NiPt2Au9 in C2/m, -1.5% biaxial strain in the (001) plane; hybrid DFT (HSE06); average volume per atom: 16 A^3/atom
CrIn₄ in Im3̄m, cubic; PBEsol+DMFT; maximum PM-phase persistent d-shell moment: 0.556 μ_B; instantaneous d-shell moment (maximum over sites): 2.261 μ_B; mass enhancement m*/m: 1.639
NbOCl₂Br in C2/m, monoclinic; DFT (r2SCAN); mean clamped-ion dielectric constant: 4.431; directionally averaged long-wavelength refractive index: 2.105
Ge2S2SeTe in P3m1; rVV10; elastic constant C33: 41.00 GPa; elastic constant C44: 3.64 GPa; ν (Hill average): 0.387
CaIrRuSi2 in I-4m2; hybrid DFT (HSE06); average volume per atom: 17 A^3/atom
PdAuIn4 in P4/mmm; PET-OMat-S (machine-learned potential) (remark: without LO-TO splitting); ω_max(Γ): 155 1/cm
In₅AlSb₆ in P3m1, trigonal; DFT-PBEsol; average volume per atom: 34 A^3/atom
Sr₂Y₂AgAuSe₆ in Amm2, orthorhombic; DFT (r2SCAN); calculated Eg: 1.7 eV